Computed values

In2Ga4NP4As (P1, No. 1) ((100) biaxial strain, ε = -0.5%) was studied in PBEsol, where its frequency of the lowest Γ-point optical mode (negative values denote imaginary frequencies) equals 62.21 1/cm.
InGaAl2N4 (R-3m, No. 166) (at 5 gigapascals) was studied in PBEsol, where its frequency of the lowest Γ-point optical mode (negative values denote imaginary frequencies) equals 110.4 1/cm, its direction-averaged lattice contribution to the thermal conductivity at 300 K equals 12.63 W/(m K), its lattice thermal conductivity perpendicular to the c axis at 300 K equals 14.24 W/(m K), its phonon thermal conductivity along the c-axis at 300 K equals 9.407 W/(m K) and its mean κ_lat of the monoisotopic crystal at T = 300 K equals 12.68 W/(m K).
Within PBEsol, PtSiS (Pca21) is found to have a frequency of the lowest Γ-point optical mode (negative values denote imaginary frequencies) of 117.0 1/cm, an ε∞ (isotropic average) of 15.07 and an orientationally averaged refractive index in the long-wavelength limit of 3.882.
Within MACE-MPA-0+D3(BJ) (machine-learned potential), Sc2HfZrN2O4 (C2, No. 5) is found to have a frequency of the lowest Γ-point optical mode (negative values denote imaginary frequencies) of -82.46 1/cm.
BaAg2Se2 (I4/mmm) was studied in PBEsol, where its frequency of the lowest Γ-point optical mode (negative values denote imaginary frequencies) equals 53.89 1/cm.
Within MACE-MPA-0 (machine-learned potential), Ca2AuZn3 (R-3m, No. 166) is found to have a frequency of the lowest Γ-point optical mode (negative values denote imaginary frequencies) of 66.59 1/cm.
CGe3Si (Imm2, No. 44) was studied in PET-OMAD-S (machine-learned potential), where its frequency of the lowest Γ-point optical mode (negative values denote imaginary frequencies) equals 73.23 1/cm.
Within PET-MAD-S 1.6 (machine-learned potential), Y3Sc3AuSi2 (P-62m, No. 189) is found to have a frequency of the lowest Γ-point optical mode (negative values denote imaginary frequencies) of 75.54 1/cm.